With r²SCAN, we obtain for Cr2MnFe [Pmmm] a free-carrier plasma frequency of 3.02 eV, a Fermi-surface rms average of vF of 2.63 ×10⁵ m/s, a resistivity–mean free path product (ρλ) of 15.8 ×10⁻¹⁶ Ω m², a plasma frequency along the direction where it is lowest of 1.99 eV, a plasma frequency along the direction where it is highest of 3.47 eV and a ρ0λ along the best axis of 11.9 ×10⁻¹⁶ Ω m².

With r²SCAN, we obtain for tetragonal Cr2Ba2OSe2F2 [#139] a mass density of 5.63 g cm⁻³.

Calculations on monoclinic Zn7Pt4Ba3 [#12] with r²SCAN yield a D(EF) with spin-orbit interaction of 0.41 per eV per atom.

With r²SCAN, we obtain for tin-119 Mössbauer spectra of monoclinic Sn5Ag2Ca5 [#12] a mean isomer shift δ with respect to CaSnO3 or SnO2 of 2.01 mm/s.

With r²SCAN, we obtain for tetragonal TiSmGe [#139] an unscreened Drude ħω_p of 2.52 eV, a minimum Drude plasma frequency over polarization directions of 1.76 eV, a lowest bulk plasmon energy of 15.20 eV, a solar absorptance of an opaque sample of 53 %, a visible light transmission (VLT) through a 10 nm film of 29 % and a width of the energy range where the principal components of Re ε differ in sign of 0.00 eV.

With r²SCAN, we obtain for orthorhombic YZr5Si5O24P [#21] an average Bader volume of Y of 11.2 Å3, an average Bader volume of Zr of 9.7 Å3, an average Bader volume of Si of 2.8 Å3, an average Bader volume of P of 2.7 Å3 and an average Bader volume of O of 13.5 Å3.

With r²SCAN, we obtain for orthorhombic Ti6C4Bi [#63] an Im ε_inter at ħω = 0.5 eV of 60, an Im ε_inter at ħω = 0.75 eV of 38, an Im ε_inter at ħω = 1 eV of 26, an Im ε_inter at ħω = 1.25 eV of 21, an Im ε_inter at ħω = 1.5 eV of 19 and an Im ε_inter at ħω = 2 eV of 17.

With HSE06, we obtain for orthorhombic rubidium monofluorophosphate [#62] a theoretical minimum direct band gap of 6.24 eV and a theoretical band gap with SOC of 6.24 eV.